First-principles data

With HSE06, we obtain for CaTlSbBr3Cl3 in #1 (remark: doubtful: it includes the strain energy of another functional's geometry) an excess enthalpy over a mechanical mixture of P312 CaTlSbCl6 and P312 CaTlSbBr6 of 0.806 meV per atom.